Computed values

r2SCAN run on EuH4N12P6 (Fmm2) finished: electron effective mass = 0.89 m_e
r2SCAN+rVV10 run on Cl7K2RbSn2 (Imm2) finished: electron effective mass = 0.62 m_e
r2SCAN+rVV10 run on Sr6P2NCl3 (C2/m) finished: electron effective mass = 0.55 m_e
r2SCAN+rVV10 run on Cu3FeTe4Tl2 (C222) finished: electron effective mass = 0.57 m_e
r2SCAN+U+rVV10 run on Cl9Cs3Mn2Sr (P-3m1) finished: electron effective mass = 6.50 m_e
r2SCAN+rVV10 run on CsPd2Te3 (P-3m1) finished: electron effective mass = 0.44 m_e
r2SCAN+rVV10 run on Cs3I5Zn (Pnma) finished: electron effective mass = 0.53 m_e
r2SCAN run on Rb2LiRhF6 (Fm-3m) finished: electron effective mass = 3.40 m_e
r2SCAN run on F3Lu (Pm-3m) finished: electron effective mass = 0.63 m_e
r2SCAN run on F6TeZn (R-3) finished: electron effective mass = 1.00 m_e
r2SCAN+rVV10 run on GeO4Pd (C2/m) finished: electron effective mass = 1.00 m_e
r2SCAN+rVV10 run on RbKBe2Cl6 (C2/c) finished: electron effective mass = 0.48 m_e
r2SCAN+rVV10 run on Cl6MgZr (P-31c) finished: electron effective mass = 10.00 m_e
r2SCAN run on KNaCuCl3 (Cmcm) finished: electron effective mass = 0.43 m_e
r2SCAN+U run on Ca2NiO6W (C2/m) finished: electron effective mass = 5.90 m_e
r2SCAN+U run on KMnGeF5 (C2/c) finished: electron effective mass = 2.10 m_e
r2SCAN run on LuO3Y (Pnma) finished: electron effective mass = 0.51 m_e
r2SCAN+U run on BaFePuO6 (P-31c) finished: electron effective mass = 19.00 m_e
r2SCAN+rVV10 run on KBiS2 (R-3m) finished: electron effective mass = 0.29 m_e
r2SCAN run on Ag3As2InO8 (C2/m) finished: electron effective mass = 0.31 m_e
r2SCAN run on CuMgO7P2 (P21/c) finished: electron effective mass = 36.00 m_e
r2SCAN+U run on Fe3Li4O12Te (P2) finished: electron effective mass = 9.60 m_e
r2SCAN+rVV10 run on chalcopyrite AgInSe2 finished: electron effective mass = 0.07 m_e
r2SCAN run on GdRuO4 (C2/c) finished: electron effective mass = 3.40 m_e
r2SCAN run on CuO4Sr (P-1) finished: electron effective mass = 2.90 m_e
r2SCAN run on Li2AgRuCl8 (P2/m) finished: electron effective mass = 4.00 m_e
r2SCAN run on FLaSe2 (Cm) finished: electron effective mass = 0.41 m_e
r2SCAN+rVV10 run on C10H13ClO2 (P21) finished: electron effective mass = 6.50 m_e
r2SCAN run on Ba3F3N (P21/m) finished: electron effective mass = 0.71 m_e
r2SCAN run on LaO6Se2 (P21/c) finished: electron effective mass = 15.00 m_e
r2SCAN+U run on Ra2CeReO6 (Fm-3m) finished: electron effective mass = 5.90 m_e
r2SCAN run on F6LuRb3 (C2/m) finished: electron effective mass = 0.54 m_e